crystal, method, nearest-neighbour C_ads–W_surf distance [angstrom], nearest-neighbour H_ads–W_surf distance [angstrom], nearest-neighbour O_ads–W_surf distance [angstrom], longest C–H bond in the adsorbed species [angstrom], C-C bond length of the adsorbed species [angstrom], intra-adsorbate C–O bond length [angstrom]
adsorbed CH3CHO on W(110), rev-vdW-DF2, 2.30, 1.98, 2.08, 1.18, 1.52, 1.46